{"compound": "clean GaAs(001)(2×4)-β2", "system": "neutral Sn atom on Ga's site, slab model with a 2.55 nm² lateral cell", "method": "HSE06-D3(BJ)//r2SCAN+rVV10", "remark": "r2SCAN+rVV10 missed its lab check; the reference has a trapped carrier, so it depends on that one's depth", "segregation energy from the sixth atomic layer to the second atomic layer (a fourfold site) (negative if favourable) [eV]": -0.46, "segregation energy from the sixth atomic layer to the second atomic layer (a threefold site) (negative if favourable) [eV]": -0.87, "segregation energy from the sixth atomic layer to the fourth atomic layer (negative if favourable) [eV]": -0.35}